Calculated properties

1. SbSe₄Te (C2/m, No. 12), R3̄m configuration: OFR2 computed band gap Eg 0.0 eV